DFT results

- NiSi (No. 62): PBEsol on rescaled r²SCAN geometries (remark: not checked against measurements) bulk Sharvin conductance per unit area in the [100] direction at 300 K 0.654 ×10¹⁵ S/m²
- ZrO₂ (No. 137), substitutional Ru on the Zr site: HSE06 hybrid DFT d_min(Ru–O), q = -1 2.02 Å, Ru off-site displacement, q = -1 0.34 Å, d_min(Ru–O), q = -4 2.02 Å, Ru off-site displacement, q = -4 1.28 Å